{"compound": "MoCr4In", "space_group": "No. 216", "method": "r2SCAN", "formation energy per atom [eV atom⁻¹]": 0.32}
{"compound": "Pb2Cd3S4Se", "space_group": "No. 160", "method": "LDA", "remark": "doubtful: it includes the strain energy of another functional's geometry", "formation energy per atom [eV atom⁻¹]": -0.53}
{"compound": "Fe3RhSi4", "space_group": "R3", "method": "LDA", "remark": "doubtful: it includes the strain energy of another functional's geometry", "formation energy per atom [eV atom⁻¹]": -0.71}
{"compound": "W4Ru5Ag", "space_group": "C2/m", "system": "on the lattice of Nb4Ru5Ag", "method": "HSE06", "N(E) within ~0.2 eV of E_F [states/eV per atom]": 0.473}
{"compound": "TaTi2SiC4", "space_group": "No. 156", "system": "-4.5% (10-10) biaxial strain", "method": "r2SCAN+rVV10", "N(E) within ~0.2 eV of E_F [states/eV per atom]": 0.242, "energy relative to the unstrained structure [meV atom⁻¹]": 54.08, "average in-plane stress (tensile positive) [GPa]": -15.29}
{"compound": "Cs2TiCl4IBr", "space_group": "No. 107", "method": "PBEsol", "hole conductivity effective mass (directional harmonic mean) [m0]": 0.902}
{"compound": "In2SnAs", "space_group": "No. 194", "method": "MACE-MPA-0 (machine-learned potential)", "formation energy per atom [eV atom⁻¹]": 0.00}
{"compound": "CaTi2O5", "space_group": "No. 2", "method": "PBEsol", "cell volume per atom [Å³/atom]": 12.2}